First-principles data

Co substituting for W adjacent to V_S in free-standing monolayer 2H-WS2 / HSE06 (remark: such sites, shapes and spins missed their lab check) / distance from the Co atom to its nearest neighbour, S (charge -1): 2.21 Å / Bader charge of the Co atom (charge -1): 0.56 e / net spin moment (charge -2): 3 μB / distance from the Co atom to its nearest neighbour, S (charge -2): 2.30 Å / Bader charge of the Co atom (charge -2): 0.83 e
hawleyite (cadmium(II) sulfide), Co in an interstitial position / r2SCAN / distance from the Co atom to its nearest neighbour, S (charge +2): 2.36 Å / distance from the Co atom to its nearest neighbour, S (charge +1): 2.29 Å